DFT results

| Compound | Space group | Theory | Mean energy of a set of vacancies [eV] |
|---|---|---|---|
| CaYPt2Sb2 | P-4m2 | DFT-r2SCAN | 1.41 |
| Ge2 Y1 Zr1 | P21/m | r2SCAN+rVV10 | 2.07 |
| Ho3Tl4 | R-3 | DFT-r2SCAN | 0.45 |
| Al2 Ba1 Ir1 | Cmcm | DFT-r2SCAN | 1.85 |